Calculated properties

crystal; symmetry; system; functional; remark; result
hydrogen interstitial defect in a-Ga-Zn-O, Ga/Zn = 1/1; -; 162-atom sample no. 6, Fermi level at the conduction band minimum, against ½H2; HISS; "a learned potential made the glass; the activation energy is too high, to judge by measurements"; E_f + E_m (lowest formation energy, long-range migration barrier), q = +1 1.35 eV
F2 on amorphous SiO2 with 4.1 OH/nm²; -; coverage 0.69 per nm², reacted: split into F (on Si) and OHF (with OH from the surface, unbound), 1 F-F bond opened; ωB97M-V//r2SCAN+rVV10; "the same calculation in r2SCAN+rVV10 missed its lab check; one small patch, and a learned potential made the glass; the surface is metastable, as it has a lower form; other products may be lower"; ΔE_ads, reactive, from the gas phase (exothermic < 0) -2.03 eV
zinc-blende AlAs; -; O_{i}, charge -2, no free-carrier scattering, 1e20 defects/cm³; PBEsol (partly with r2SCAN force constants) + T-matrix and Boltzmann transport; "the same calculation in r2SCAN missed its lab check on dopants that give free carriers; the defect's scattering is probably a little low"; "relative lowering of the 300 K lattice thermal conductivity 59 %; additional thermal resistivity at 300 K 20 m K/kW"
MoO2/Mo(110); -; -; detailed balance with unit sticking on r2SCAN+rVV10//rev-vdW-DF2; "the same calculation in rev-vdW-DF2 missed its lab check on binding energies; some starts fell apart, so it may be short-lived"; "log10 of the desorption rate constant in s⁻¹ at 200 °C -51.3; log10 of the desorption rate constant in s⁻¹ at 300 °C -39.1; log10 of the desorption rate constant in s⁻¹ at 400 °C -30.6"
Pt; Fm-3m; Se on Pt's site at the coherent twin boundary on (111); DFT-r2SCAN; "this method missed its lab check; a lower structure may be missing"; change in fault energy per 1% of sites, estimated for a dilute random solid solution -8.0 mJ/m²
In5Bi3; No. 140; r2SCAN structure; LAK + Boltzmann transport with a constant mean free path; "not checked against measurements; without dispersion, so weakly bound layers or chains may lie too far apart"; "transverse orbital magnetoresistance ratio averaged over three axes for field times mean free path of 100 T nm 11 %; transverse orbital magnetoresistance ratio averaged over three axes for field times mean free path of 1000 T nm 190 %; orbital Δρ_∥/ρ_0 averaged over three axes at Bℓ = 100 T·nm 5.5 %; orbital Δρ_∥/ρ_0 averaged over three axes at Bℓ = 1000 T·nm 56 %"
the reaction AlH(CH3)2F* → AlH(CH3)2* + F* on Al-terminated Al3Ta(110); -; -; RPBE//rev-vdW-DF2; this method puts whole depositions too far uphill; Δ_rE for separately adsorbed species 0.41 eV
amorphous 3:1:1 indium-gallium-zinc oxide; -; "Ga atom (with a share of the trapped electrons; neighbours O at 1.87, 1.94 and 2.11 Å; nearest metal Zn at 2.33 Å; 1.09 Å from the defect) at an O vacancy holding one H (charge -1; as H on metal; the missing O was bonded to 2 In and 1 Zn; nearest metals Ga at 1.1 Å, Zn at 1.8 Å, Zn at 2.0 Å, In at 3.3 Å and Zn at 3.4 Å)"; DFT-r2SCAN; "a learned potential made the glass; it may ionize in a larger cell; metals trap two of the electrons, and in HSE06 such forms are almost never as stable as charge +1"; change in atomic-sphere s occupancy Δn_s (same atom, with the defect minus without) 0.13
TiAl3; No. 139; vacancy-mediated Au diffusion, on Al's site, paired with a vacancy of Al; DFT-r2SCAN; "not checked against measurements; activation energies built on it missed their lab check"; "migration barrier within the (001) plane 1.46 eV; upper limit on the migration energy for diffusion in all three dimensions 2.08 eV; energy of the highest solute–vacancy exchange transition state above the lowest-energy solute–vacancy pair 1.46 eV"
gas-phase dissociative electron attachment e⁻ + Co(MeCp)(CO)2 → Co(CO)2 + MeCp⁻; -; -; ωB97M-V//ωB97X-D3(BJ); not checked against measurements; thermochemical reaction threshold ΔE(0 K) 1.70 eV
t-phase Hf0.5Zr0.5O2 (P42/nmc) with 3.12% Sr (cation-site basis) and 1.56% compensating O vacancies (O-site basis); -; clamped to the polar phase's (111) plane at +3% biaxial strain, in its own lowest orientation, one quasi-random Zr16Hf15SrO63 cell; r2SCAN+rVV10; the tetragonal cell is distorted, and is tetragonal only on average; "density 7.881 g/cm^3; effective frequency of the polar lattice vibrations 272 cm^-1"
Pt monomer on Rh(100); -; -; r2SCAN+rVV10; the program warned about an electronic state; "distance to the closest Rh atom at the energetically most favorable site 2.58 Å; height h at the preferred adsorption site, above the top atom of the clean surface 1.73 Å; Bader charge at the lowest-energy site -0.28 e; adatom local spin magnetic moment, magnitude, by Hirshfeld analysis at the energetically most favourable site 0.00 μB"
V_O containing one H in amorphous In_1Ga_2Zn_1O_x; -; mean over sites, Fermi level at the conduction band minimum, against ½O2 and ½H2; DFT-r2SCAN; "a learned potential made the glass; not checked against measurements; some of its traps are shallow in r2SCAN, and may ionise in a larger cell"; E^f (q = -1) 4.72 eV
5L WS2 (AbA BcB AbA BaB AbA); -; sites lettered from the bottom, anions in capitals; rev-vdW-DF2; not checked against measurements; "VB edge position relative to E_vac on the upper side -5.343 eV; E_C − E_vac,top -4.287 eV"
SiH3SiH2SiH2* → SiH3SiH2* + SiH2* on Si-terminated TaSi2(10-12); -; -; optB88-vdW//rev-vdW-DF2; not checked against measurements; Δ_rE for separately adsorbed species -0.32 eV
a free-standing (011) film of 8 cation layers cut from polar orthorhombic (Pca21) ZrO2; -; polar axis c, with 1 × (3 O replaced by 2 N) on each face per 38 Å² cell; HSE06 on r2SCAN+rVV10 geometries; "not checked against measurements; includes the effect of the field from its faces' net charge; it may have no barrier to the lower form; only metastable"; "excess energy normalised to surface area, averaged over both sides, taking the crystal and free NH3 and H2O at 0 K as zero 3.200 J m⁻²; ΔE vs. bulk m-phase (P21/c) and free NH3 and H2O at 0 K 1007.4 meV per cation"
bare W(110); -; "bis(ethylcyclopentadienyl)ruthenium adsorbed on a full inhibitor layer of aniline (bound by aniline → C6H6N* + ½ H2; 2.0 per nm²), 1.48 nm² cell"; r2SCAN+rVV10; -; "d_min(H_molecule–W_surface) 2.61 Å; z(Ru, precursor) − z(top heavy atom, undisturbed layer) 2.9 Å; total Bader charge of the adsorbed molecule -0.06 e"
H interstitial near the nitrided SiO2/4H-SiC interface on the polar faces; -; 4.9 Å into the 4H-SiC from interface 1, the Si face, (0001), of 4H-SiC against nitrided SiO2, bonded to 1 C + 1 Si at charge +1, bonded to 4 Si at charge -1; TASK; "one site in one model; its depth differs with its charge; the same calculation in HSE06 missed its lab check"; defect effective U parameter centered on charge state 0 -1.47 eV
α-AlF3(01-12) with one extra AlF3 formula unit; -; reaction Al* + 3 F* + pyridine(g) → AlF3(py)(g) (py = pyridine) at the added Al atom (originally bonded to 5 F), 1.92 nm² cell; r2SCAN+rVV10; not checked against measurements; overall reaction energy, normalised to the number of atoms removed 1.51 eV
alpha-Al2O3; -; Br_{O}; DD-RSH-CAM; "a lower state may be missing; the host's gap may be too wide; this method missed its lab check"; "(-/+) thermodynamic transition level above the valence band edge 8.90 eV; (-/+) thermodynamic transition level below the conduction band edge 1.08 eV"
Si–H bond-breaking reaction of Si(OH)F2-H with HF in water; -; 3 further explicit waters, etchant at 1 mol/L, associative path; PBE0-D3(BJ)/SMD//B3LYP-D4; this method missed its lab check; "overall free-energy barrier ΔG‡ (25 °C, largest climb from the reactants or any earlier minimum) 57.2 kJ mol⁻¹; common logarithm of the transition-state theory (TST) rate per bond per second in 1 molar etchant at 25 °C 2.8"
Ge–Te bond oxidation in GeH2(OH)-TeGeH3 (GeTe cluster model) by aqueous H2O2; -; 3 further explicit waters, etchant at 1 mol/L, multistep oxidation; ωB97M-V/C-PCM//B3LYP-D4; "this method missed its lab check; B3LYP-D4 and ωB97M-V disagree, so the saddle may be misplaced; probably too high, as this functional overestimates saddles with a long O-O bond"; "overall free-energy barrier ΔG‡ (25 °C, largest climb from the reactants or any earlier minimum) 125.3 kJ mol⁻¹; common logarithm of the transition-state theory (TST) rate per bond per second in 1 molar etchant at 25 °C -9.2"
gas-phase dissociative ionization e⁻ + CoCl2(OMe2) → CoCl(OMe2)⁺ + Cl + 2 e⁻; -; -; B2GP-PLYP-D3(BJ)//ωB97X-D3(BJ); not checked against measurements; thermochemical reaction threshold ΔE(0 K) 10.87 eV
gas-phase electron-impact reaction e + GeH3 → GeH2⁺ + H + 2e with the cation as loosely bound fragments; -; -; PBE0-D3(BJ)//ωB97X-D3(BJ); not checked against measurements; thermochemical reaction threshold ΔE(0 K) 11.25 eV
gas-phase reaction Ge(OiPr)4 + H2S → Ge(OiPr)3(SH) + iPrOH; -; -; r2SCAN-D4//PBE0-D3(BJ); not checked against measurements; enthalpy of reaction at 298 K -1.4 kJ mol⁻¹
a-In-Ga-Zn-O (In:Ga:Zn = 1:4:1) containing an O_i defect; -; charge -2, as an oxide ion, with O bonded to Ga at 1.87 Å, Ga at 1.87 Å, Ga at 2.06 Å; DFT-r2SCAN; a learned potential made the glass; "highest harmonic wavenumber of the defect with the host atoms frozen 630 cm^-1; net atomic charge of that O from Bader analysis -1.34 e"
Gd-substituted wurtzite Al0.67Sc0.33N (12.5% cation-site substitution); -; stress-free, one quasi-random Al26Sc16Gd6N48 cell; DFT (LDA); the same calculation in r2SCAN+rVV10 missed its lab check; thickness-mode electromechanical coupling coefficient kt² 25.8 %
H3O⁺-assisted hydrolysis of Ga(OH)2(H2O)–PH2 (a cluster mimicking GaP) at the Ga–P bond in water; -; 2 further explicit waters, etchant at 1 mol/L, hydrolysis; r2SCAN-D4/SMD//B3LYP-D4; "this method missed its lab check; includes the metal's uptake of water; the metal may hold too few waters"; "free energy of the pre-reaction complex with respect to the isolated reactants at 25 °C -31.4 kJ mol⁻¹; Gibbs energy of the first transition state relative to the separated reactants (3 H transfers, 25 °C) 23.5 kJ/mol; G(product complex) − G(separated reactants) at 25 °C -19.4 kJ mol⁻¹"
Ti-doped Pd(100) (one substitutional dopant, site 3.9 Å below the surface); -; -; r2SCAN+rVV10 on rescaled rev-vdW-DF2 geometries; the same calculation in rev-vdW-DF2 missed its lab check on pure metals; substitution energy E_sub (Ti on the Pd site, elemental solid reference states) -3.50 eV
amorphous 1:3:6 indium-gallium-zinc oxide; -; "Zn atom (bonded to 5 O; 3.62 Å from the defect) at an O vacancy holding one H (charge +1; as H on metal; the missing O was bonded to 1 Ga and 2 Zn; nearest metals Ga at 1.8 Å, Zn at 1.9 Å, Zn at 2.3 Å, Zn at 2.6 Å and Ga at 3.3 Å)"; DFT-r2SCAN; "such values missed their lab check; a learned potential made the glass"; "zinc-67 quadrupolar coupling C_Q -2.9 MHz; asymmetry η_Q of the quadrupole coupling tensor 0.84"
NH2 adsorbed on Ir(111); -; -; optB88-vdW//rev-vdW-DF2; the same calculation in rev-vdW-DF2 missed its lab check; E_f (vs. NH3(g), H2(g)) -0.47 eV
AlN; No. 186; TSD with Burgers vector 1c, Burgers vector [0001], line along [0001], lowest core structure found, dipole array with cores 19 Å apart; DFT-r2SCAN; not checked against measurements; "θ_min (dislocation core) 82 °; largest bond angle in the core 162 °; (ΔV/V_bulk)_min of the atomic Voronoi cells at the core -10.1 %; maximum change in atomic Voronoi volume relative to bulk at the dislocation core 24.5 %"